Simulation summary

AgInLi2 (F-43m)
functional: RPBE
remark: not checked against measurements
S_F, summed over both spins: 29.6 Å⁻²
average carrier speed at the Fermi level: 10.4 ×10⁵ m/s
Fermi-level DOS per atom: 0.344 states/(eV atom)

T1-Mo5Si3
functional: r²SCAN
remark: not checked against measurements
S_F, summed over both spins: 19.2 Å⁻²
average carrier speed at the Fermi level: 3.85 ×10⁵ m/s
Fermi-level DOS per atom: 0.485 states/(eV atom)

hexagonal CW
functional: TASK
remark: not checked against measurements
S_F, summed over both spins: 10.3 Å⁻²
average carrier speed at the Fermi level: 5.93 ×10⁵ m/s
Fermi-level DOS per atom: 0.124 states/(eV atom)

211 MAX phase AlCV2
functional: r²SCAN
remark: not checked against measurements
S_F, summed over both spins: 26.4 Å⁻²
average carrier speed at the Fermi level: 3.96 ×10⁵ m/s
Fermi-level DOS per atom: 0.626 states/(eV atom)

D022 Ni3V
functional: TASK
remark: not checked against measurements
S_F, summed over both spins: 25.5 Å⁻²
average carrier speed at the Fermi level: 3.92 ×10⁵ m/s
Fermi-level DOS per atom: 0.516 states/(eV atom)

AuGaLi2 (F-43m)
functional: RPBE
remark: not checked against measurements
S_F, summed over both spins: 32.3 Å⁻²
average carrier speed at the Fermi level: 10.4 ×10⁵ m/s
Fermi-level DOS per atom: 0.313 states/(eV atom)

AlCu3 (Pmmn), with the a axis shorter than b
functional: TASK
remark: not checked against measurements
S_F, summed over both spins: 39.4 Å⁻²
average carrier speed at the Fermi level: 11.0 ×10⁵ m/s
Fermi-level DOS per atom: 0.292 states/(eV atom)

Cu2Mg (Fd-3m)
functional: HSE
remark: not checked against measurements
S_F, summed over both spins: 39.6 Å⁻²
average carrier speed at the Fermi level: 12.2 ×10⁵ m/s
Fermi-level DOS per atom: 0.308 states/(eV atom)

AgPPd5 (P4/mmm)
functional: r²SCAN
remark: not checked against measurements
S_F, summed over both spins: 23.5 Å⁻²
average carrier speed at the Fermi level: 6.59 ×10⁵ m/s
Fermi-level DOS per atom: 0.374 states/(eV atom)

CaCu5-type Cu5La (P6/mmm)
functional: r2SCAN + SOC
remark: not checked against measurements
S_F, summed over both spins: 29.5 Å⁻²
average carrier speed at the Fermi level: 5.34 ×10⁵ m/s
Fermi-level DOS per atom: 0.624 states/(eV atom)

tetragonal PSn
functional: HSE
remark: not checked against measurements
S_F, summed over both spins: 24.2 Å⁻²
average carrier speed at the Fermi level: 15.4 ×10⁵ m/s
Fermi-level DOS per atom: 0.225 states/(eV atom)

AlB2-type B2Ta
functional: r²SCAN
remark: not checked against measurements
S_F, summed over both spins: 53.2 Å⁻²
average carrier speed at the Fermi level: 10.2 ×10⁵ m/s
Fermi-level DOS per atom: 0.311 states/(eV atom)